First-principles data

the gas-phase dissociative ionization e⁻ + TaCl5(NMe3) → TaCl4(NMe3)⁺ + Cl + 2 e⁻ by r2SCAN-D4//ωB97X-D3(BJ) (remark: not checked against measurements) → 0 K thermochemical threshold energy 10.03 eV
dissociative electron ionisation of an isolated RuF(NH2) molecule giving neutral Ru(NH2), F⁺ and 2 outgoing electrons by ωB97M-V//ωB97X-D3(BJ) (remark: not checked against measurements) → 0 K thermochemical threshold energy 22.37 eV
the gas-phase dissociative electron attachment e⁻ + RhCp(C2Me2)(CO) → Rh(C2Me2)(CO) + Cp⁻, C2Me2: 2-butyne by B2GP-PLYP-D3(BJ)//ωB97X-D3(BJ) (remark: not checked against measurements) → 0 K thermochemical threshold energy 1.94 eV
the gas-phase dissociative electron attachment e⁻ + Si(CF3)Cl → SiCl + CF3⁻ by r2SCAN-D4//ωB97X-D3(BJ) (remark: not checked against measurements) → 0 K thermochemical threshold energy 1.17 eV
gas-phase dissociative ionization e⁻ + IrMe(CO)2 → Ir(CO)2⁺ + CH3 + 2 e⁻ by B2GP-PLYP-D3(BJ)//ωB97X-D3(BJ) (remark: not checked against measurements; a ground state's spin is unsure) → 0 K thermochemical threshold energy 10.91 eV
gas-phase dissociative ionization e⁻ + SnCl3(NMe2) → SnCl2(NMe2) + Cl⁺ + 2 e⁻ by PBE0-D3(BJ)//ωB97X-D3(BJ) (remark: not checked against measurements) → 0 K thermochemical threshold energy 16.16 eV
dissociative electron attachment to gas-phase SbBr2(NH2) yielding Br⁻ and SbBr(NH2) by ωB97M-V//ωB97X-D3(BJ) (remark: not checked against measurements) → 0 K thermochemical threshold energy -0.44 eV
gas-phase ion-pair formation e⁻ + Mo(PMe3) → Mo⁻ + PMe3⁺ + e⁻ by CCSD(T)//ωB97X-D3(BJ) (remark: not checked against measurements; a ground state's spin is unsure) → 0 K thermochemical threshold energy 7.57 eV